Simulation summary

With PBEsol ΔSCF on r2SCAN+rVV10 geometries, we obtain for a surface Co atom (bonded to H and 9 Co, and to Al of the adsorbate; level with the adsorbate-free surface's top heavy atom) beside the adsorbed product of the step AlHMe2 → AlMe2* + H* on clean (0001) surface of cobalt (coverage = 1.19/nm2) (remark: its lab check passed, but had no case like this; its calibration, in a metal, may not carry over; the product may have lower forms; about the mean of a spin-split line) a BE(Co 2p3/2) relative to the Fermi edge with single-line experimental calibration of 778.22 eV.